First-principles data

## Mg-Zr co-doped wurtzite GaN with 12.5% Mg and 12.5% Zr on the cation sites, stress-free, one quasi-random Ga36Mg6Zr6N48 cell
HSE06 hybrid DFT results
remark: the same calculation in r2SCAN+rVV10 missed its lab check
high-frequency dielectric constant perpendicular to the c axis: 5.30
ε∞,∥: 5.49

## wurtzite GaN with Zn on 16.7% of the cation sites and Zr on 16.7% of the cation sites, (0001) film at +2% biaxial strain, one quasi-random Ga32Zn8Zr8N48 cell
DFT (PBEsol) results
remark: the same calculation in r2SCAN+rVV10 missed its lab check
high-frequency dielectric constant perpendicular to the c axis: 6.82
ε∞,∥: 6.98

## Gd-doped wurtzite AlN with Gd on 33.3% of cation sites, stress-free, one quasi-random Al32Gd16N48 cell
HSE06 hybrid DFT results
remark: the same calculation in r2SCAN+rVV10 missed its lab check
high-frequency dielectric constant perpendicular to the c axis: 5.14
ε∞,∥: 5.20

## La-doped wurtzite Al₀.₈₃Sc₀.₁₇N with La on 8.33% of cation sites, stress-free, one quasi-random Al36Sc8La4N48 cell
HSE06 hybrid DFT results
remark: the same calculation in r2SCAN+rVV10 missed its lab check
high-frequency dielectric constant perpendicular to the c axis: 4.85
ε∞,∥: 4.99

## Sc-doped wurtzite GaN with Sc on 33.3% of cation sites, (0001) film at 0% biaxial strain, one quasi-random Ga32Sc16N48 cell
DFT-LDA results
remark: the same calculation in r2SCAN+rVV10 missed its lab check
high-frequency dielectric constant perpendicular to the c axis: 6.15
ε∞,∥: 6.36

## Y-doped wurtzite Al₀.₇₅Sc₀.₂₅N with Y on 8.33% of cation sites, (0001) film at +3% biaxial strain, one quasi-random Al32Sc12Y4N48 cell
r2SCAN+rVV10 results
remark: this method missed its lab check
high-frequency dielectric constant perpendicular to the c axis: 5.10
ε∞,∥: 5.35

## wurtzite GaN with Mg on 12.5% of the cation sites and Ge on 12.5% of the cation sites, stress-free, one quasi-random Ga36Mg6Ge6N48 cell
DFT (PBEsol) results
remark: the same calculation in r2SCAN+rVV10 missed its lab check
high-frequency dielectric constant perpendicular to the c axis: 5.84
ε∞,∥: 6.06

## wurtzite GaN with Ca on 8.33% of the cation sites and Hf on 8.33% of the cation sites, (0001) film at +2% biaxial strain, one quasi-random Ga40Ca4Hf4N48 cell
DFT (PBEsol) results
remark: the same calculation in r2SCAN+rVV10 missed its lab check
high-frequency dielectric constant perpendicular to the c axis: 6.31
ε∞,∥: 6.45

## Ga-La co-doped wurtzite AlN with 16.7% Ga and 16.7% La on the cation sites, stress-free, one quasi-random Al32Ga8La8N48 cell
r2SCAN+rVV10 results
remark: this method missed its lab check
high-frequency dielectric constant perpendicular to the c axis: 5.38
ε∞,∥: 5.43

## Mg-Hf co-doped wurtzite GaN with 8.33% Mg and 8.33% Hf on the cation sites, (0001) film at +2% biaxial strain, one quasi-random Ga40Mg4Hf4N48 cell
DFT (PBEsol) results
remark: the same calculation in r2SCAN+rVV10 missed its lab check
high-frequency dielectric constant perpendicular to the c axis: 6.16
ε∞,∥: 6.30

## B-doped wurtzite GaN with B on 4.17% of cation sites, stress-free, one quasi-random Ga46B2N48 cell
r2SCAN+rVV10 results
remark: this method missed its lab check
high-frequency dielectric constant perpendicular to the c axis: 5.38
ε∞,∥: 5.55

## wurtzite AlN with Mg on 12.5% of the cation sites and Ge on 12.5% of the cation sites, stress-free, one quasi-random Al36Mg6Ge6N48 cell
r2SCAN meta-GGA results
remark: the same calculation in r2SCAN+rVV10 missed its lab check
high-frequency dielectric constant perpendicular to the c axis: 4.37
ε∞,∥: 4.57

## Mg-Hf co-doped wurtzite Al₀.₆₇Sc₀.₃₃N with 4.17% Mg and 4.17% Hf on the cation sites, stress-free, one quasi-random Al28Sc16Hf2Mg2N48 cell
r2SCAN meta-GGA results
remark: the same calculation in r2SCAN+rVV10 missed its lab check
high-frequency dielectric constant perpendicular to the c axis: 5.06
ε∞,∥: 5.33

## wurtzite Al₀.₇₅Sc₀.₂₅N with Ti on 8.33% of the cation sites and C on 8.33% of the anion sites, stress-free, one quasi-random Al32Sc12Ti4C4N44 cell
DFT-LDA results
remark: the same calculation in r2SCAN+rVV10 missed its lab check
high-frequency dielectric constant perpendicular to the c axis: 5.82
ε∞,∥: 6.35

## wurtzite GaN with Mg on 4.17% of the cation sites and O on 4.17% of the anion sites, stress-free, one quasi-random Ga46Mg2N46O2 cell
r2SCAN meta-GGA results
remark: the same calculation in r2SCAN+rVV10 missed its lab check
high-frequency dielectric constant perpendicular to the c axis: 5.28
ε∞,∥: 5.43

## La-doped wurtzite AlN with La on 33.3% of cation sites, (0001) film at 0% biaxial strain, one quasi-random Al32La16N48 cell
DFT (PBEsol) results
remark: the same calculation in r2SCAN+rVV10 missed its lab check
high-frequency dielectric constant perpendicular to the c axis: 6.69
ε∞,∥: 6.64

## wurtzite Al0.67Sc0.33N with Ga on 16.7% of the cation sites, (0001) film at +3% biaxial strain, one quasi-random Al24Sc16Ga8N48 cell
DFT-LDA results
remark: the same calculation in r2SCAN+rVV10 missed its lab check
high-frequency dielectric constant perpendicular to the c axis: 5.66
ε∞,∥: 6.04

## Zn-Si co-doped wurtzite AlN with 8.33% Zn and 8.33% Si on the cation sites, (0001) film at -2% biaxial strain, one quasi-random Al40Zn4Si4N48 cell
DFT (PBEsol) results
remark: the same calculation in r2SCAN+rVV10 missed its lab check
high-frequency dielectric constant perpendicular to the c axis: 4.65
ε∞,∥: 4.97

## Gd-doped wurtzite AlN with Gd on 8.33% of cation sites, (0001) film at +2% biaxial strain, one quasi-random Al44Gd4N48 cell
r2SCAN meta-GGA results
remark: the same calculation in r2SCAN+rVV10 missed its lab check
high-frequency dielectric constant perpendicular to the c axis: 4.55
ε∞,∥: 4.68

## Mg-Ti co-doped wurtzite AlN with 8.33% Mg and 8.33% Ti on the cation sites, stress-free, one quasi-random Al40Mg4Ti4N48 cell
HSE06 hybrid DFT results
remark: the same calculation in r2SCAN+rVV10 missed its lab check
high-frequency dielectric constant perpendicular to the c axis: 4.43
ε∞,∥: 4.71

## B-doped wurtzite AlN with B on 8.33% of cation sites, (0001) film at +1% biaxial strain, one quasi-random Al44B4N48 cell
DFT-LDA results
remark: the same calculation in r2SCAN+rVV10 missed its lab check
high-frequency dielectric constant perpendicular to the c axis: 4.56
ε∞,∥: 4.74

## Sc-doped wurtzite GaN with Sc on 37.5% of cation sites, stress-free, one quasi-random Ga30Sc18N48 cell
DFT-LDA results
remark: the same calculation in r2SCAN+rVV10 missed its lab check
high-frequency dielectric constant perpendicular to the c axis: 6.21
ε∞,∥: 6.43

## cation-deficient wurtzite Al₀.₇₅Sc₀.₂₅N with 2.08% of cation sites vacant to compensate Si on 6.25% of cation sites, stress-free, one quasi-random Al32Sc12Si3N48 cell
HSE06 hybrid DFT results
remark: the same calculation in r2SCAN+rVV10 missed its lab check
high-frequency dielectric constant perpendicular to the c axis: 4.60
ε∞,∥: 4.80

## Zn-Ti co-doped wurtzite AlN with 4.17% Zn and 4.17% Ti on the cation sites, stress-free, one quasi-random Al44Zn2Ti2N48 cell
DFT (PBEsol) results
remark: the same calculation in r2SCAN+rVV10 missed its lab check
high-frequency dielectric constant perpendicular to the c axis: 4.80
ε∞,∥: 5.10